r²SCAN + SOC gives CsTlGeI4 (I4mm) a valence-band spin splitting of 0.00 meV, a conduction-band spin splitting Δ_c of 0.00 meV and a spin-splitting parameter α of the conduction band of 0.30 eV Å.
r²SCAN + SOC predicts that CsAuP2S7 (C2/c) has a valence-band spin splitting of 0.00 meV, a k-linear spin-splitting coefficient of the valence band of 0.00 eV Å, a conduction-band spin splitting Δ_c of 0.00 meV and a spin-splitting parameter α of the conduction band of 0.00 eV Å.
r²SCAN + SOC gives Ga2AlTe3 (C2/m) a valence-band spin splitting of 0.00 meV, a k-linear spin-splitting coefficient of the valence band of 0.00 eV Å, a conduction-band spin splitting Δ_c of 0.00 meV and a spin-splitting parameter α of the conduction band of 0.00 eV Å.
r²SCAN + SOC predicts that K2BeSnS4 (I-4) has a valence-band spin splitting of 0.00 meV and a conduction-band spin splitting Δ_c of 0.00 meV.